Task: estimate the optB88-vdW result for IrNi<sub>7</sub>Ge<sub>4</sub> (space group #164).
Answer: density of electronic states g(E) within roughly 0.4 eV on either side of the Fermi level 0.545 states/eV per atom

Task: estimate the evGW0@r²SCAN result for AuAl<sub>3</sub>In<sub>2</sub>Se<sub>8</sub> (space group #81).
Answer: calculated E<sub>g</sub> 1.52 eV

Task: estimate the r²SCAN result for SrCu<sub>2</sub>O<sub>3</sub> (space group #65) (uniaxial strain ∥ [001]: -1.5%).
Answer: density of electronic states g(E) within roughly 0.2 eV on either side of the Fermi level 0.310 states/eV per atom, total energy per atom referenced to zero strain 1.309 meV per atom and applied uniaxial stress (σ > 0 for tension) -1.567 GPa

Task: estimate the r²SCAN+SOC result for ZrHf4Co (space group P4/mmm).
Answer: density of electronic states g(E) within roughly 0.2 eV on either side of the Fermi level 1.048 states/eV per atom